Simulation summary

SbIF2 [Cm] by rev-vdW-DF2 => total magnetic moment per atom 0.00 μB/atom
K2NiF4-type Ca2GeO4 [I4/mmm] by r²SCAN => hole density-of-states effective mass 3.008 m_e, separation ΔE between the top valence band and the next lower band at the hole band edge 0.25 eV